Compound & System & Method & Mn charge in Knizia's intrinsic atomic orbital scheme [e] & Mean intrinsic atomic orbital charge per ethylenediamine ligand [e] & Mean net charge per inner-sphere water molecule in the intrinsic atomic orbital basis [e] & IAO charge on the most positive H [e] & Mn atomic spin density \\
\hline
aqueous-phase [Mn(C$_2$H$_8$N$_2$)$_2$(H$_2$O)$_2$]2+ & octahedral, sextet, ligand bound by 4 amine N; ligand, in any protonation state: ethylenediamine & ωB97M-V/SMD//B3LYP-D4 with no outer waters & 1.41 & 0.22 & 0.07 & 0.430 & 4.80 \\